Simulation summary

Crystal; System; Theory; Remark; Result
clean W(110); "bis(ethylcyclopentadienyl)ruthenium adsorbed on a full inhibitor layer of trimethoxy(propyl)silane (bound by Si(nPr)(OMe)3 → SiC5H13O2* + CH2O* + ½ H2; 2.0 per nm²), less one molecule per cell,, 1.48 nm² periodic slab, gas held at 10 Pa"; transition-state theory on rev-vdW-DF2//r2SCAN+rVV10; "not checked against measurements; the reference layer relaxed to a lower form; with estimated vibrations"; base-10 logarithm of the equilibrium fractional coverage of the intact adsorbate at 250 °C, without reactions 0.0
amorphous Si3N4 film surface with NH2 and NH site densities of 4.3 and 4.3 nm⁻², respectively; "(1-ethyl-1,4-cyclohexadiene)(ethylbenzene)ruthenium adsorbed on a full inhibitor layer of acetylacetone (enol) (bound by Hacac + NH2* → C5H7O2* + NH3; 3.4 per nm²), less one molecule per cell,, 1.16 nm² periodic slab, gas held at 10 Pa"; transition-state theory on rev-vdW-DF2//r2SCAN+rVV10; "not checked against measurements; one patch of a glass that a learned potential made; the slab has a lower form; with estimated vibrations"; base-10 logarithm of the equilibrium fractional coverage of the intact adsorbate at 250 °C, without reactions -9.1
a-HfO2 with a surface OH coverage of 6.7 per nm²; "MoO2Cl2 adsorbed on a full inhibitor layer of aniline (bound by aniline + OH* → C6H6N* + H2O; 4.2 per nm²), 1.19 nm² periodic slab, gas held at 10 Pa"; transition-state theory on HSE06-D3(BJ)//r2SCAN+rVV10; "not checked against measurements; one patch of a glass that a learned potential made; with estimated vibrations"; base-10 logarithm of the equilibrium fractional coverage of the intact adsorbate at 400 °C, without reactions -9.0
amorphous SiO2 with 4.1 OH per nm²; butanoic acid adsorbed, 1.45 nm² cell, gas at 10 Pa; transition-state theory on rev-vdW-DF2//r2SCAN+rVV10; "not checked against measurements; one patch of a glass that a learned potential made; the slab has a lower form"; base-10 logarithm of the equilibrium fractional coverage of the intact adsorbate at 250 °C, without reactions -3.1
pristine (100) surface of TiN; trimethylamine adsorbed, 1.16 nm² periodic slab, gas held at 10 Pa; transition-state theory on rev-vdW-DF2//r2SCAN+rVV10; not checked against measurements; base-10 logarithm of the equilibrium fractional coverage of the intact adsorbate at 250 °C, without reactions -4.3
clean Cu(111); "dichlorobis(cyclopentadienyl)hafnium adsorbed on a full inhibitor layer of acetic acid (bound by AcOH → C2H3O2* + ½ H2; 6.7 per nm²), less one molecule per cell,, 1.48 nm² periodic slab, gas held at 10 Pa"; transition-state theory on r2SCAN+rVV10; "not checked against measurements; the inhibitors move aside, over an unknown barrier; with estimated vibrations"; base-10 logarithm of the equilibrium fractional coverage of the intact adsorbate at 250 °C, without reactions -8.1
(2×2)-O/Ru(0001) with 1/4 ML of O at hcp sites; tricarbonyl(trimethylenemethane)ruthenium adsorbed, 1.01 nm² periodic slab, gas held at 10 Pa; transition-state theory on r2SCAN+rVV10; not checked against measurements; base-10 logarithm of the equilibrium fractional coverage of the intact adsorbate at 250 °C, without reactions 0.0
a-Al2O3 with a surface OH coverage of 7.2 per nm²; "MoO2Cl2 adsorbed on a full inhibitor layer of acetic acid (bound by AcOH + OH* → C2H3O2* + H2O; 5.4 per nm²), less one molecule per cell,, 1.11 nm² periodic slab, gas held at 10 Pa"; transition-state theory on optB88-vdW//r2SCAN+rVV10; "not checked against measurements; one patch of a glass that a learned potential made; the reference layer relaxed to a lower form; the slab has a lower form; with estimated vibrations"; base-10 logarithm of the equilibrium fractional coverage of the intact adsorbate at 400 °C, without reactions -5.2